First-principles data

Calculations on HgZn₂Cd₂STe₄ (C2, #5) with Stillinger-Weber (force field) yield an excess enthalpy over a mechanical mixture of I4̄ HgZn₄STe₄ and I4̄ HgCd₄STe₄ of 5.242 meV atom⁻¹. With optB88-vdW, we obtain for Hg2Zn5Cd3S2Te8 (P1) (remark: doubtful: it includes the strain energy of another functional's geometry) an excess enthalpy over a mechanical mixture of I4̄ HgZn₄STe₄ and I4̄ HgCd₄STe₄ of 1.165 meV atom⁻¹.